HSE06 predicts that YRhBC in P4/nmm, tetragonal has an elastic constant C33 of 314.3 GPa, an elastic constant C44 of 46.57 GPa, a Poisson's ratio (Hill average) of 0.329, a longitudinal speed of sound in a polycrystal of 6.325 km/s, a transverse speed of sound in a polycrystal of 3.193 km/s and an elastic Debye temperature of 451.9 K. PBEsol predicts that HfNb2C2 in R-3m, rhombohedral has an elastic constant C33 of 456.6 GPa, an elastic constant C44 of 115.6 GPa, a Drude plasma energy (mean over directions) of 3.445 eV, a Drude plasma energy (in the basal plane) of 3.589 eV, a Drude plasma energy (along c) of 3.136 eV and a resistivity times mean free path, ρλ (mean over directions) of 22.15 10⁻¹⁶ Ω m². PBEsol predicts that NaSr2InI6 in R3, rhombohedral has an elastic constant C33 of 19.01 GPa, an elastic constant C44 of 5.84 GPa, a highest zone-centre vibration of the computed cell of 129.6 cm⁻¹, a Poisson's ratio (Hill average) of 0.383, a longitudinal speed of sound in a polycrystal of 2.260 km/s and a transverse speed of sound in a polycrystal of 0.984 km/s. HSE06 gives CsClF6 in R-3m an elastic constant C33 of 15.87 GPa, an elastic constant C44 of 4.54 GPa, a Poisson's ratio (Hill average) of 0.312, a longitudinal speed of sound in a polycrystal of 2.186 km/s, a transverse speed of sound in a polycrystal of 1.142 km/s and an elastic Debye temperature of 142.0 K.